When an In atom (bonded to 5 O; to 6 O without the defect; 3.33 Å from the defect) at an O vacancy holding two H (charge +2; as one H on metal and a hydroxyl; the missing O was bonded to 2 In and 2 Zn; nearest metals Zn at 1.7 Å, Zn at 1.9 Å, In at 2.9 Å, In at 3.4 Å and Ga at 3.5 Å) in InGaZnO₄ (amorphous, quench rate = 270 K/ps) is calculated with DFT-r2SCAN (remark: not checked against measurements; a learned potential made the glass; includes a lasting rearrangement of the glass; without the cell's charged background, about 0.2 eV higher per unit of positive charge; with the core hole its sign may differ), the initial-state chemical shift of the In 1s binding energy from its mean in the defect-free film is 0.21 eV and the initial-state In 1s core-level binding energy shift relative to the same atom in the defect-free structure is 0.58 eV.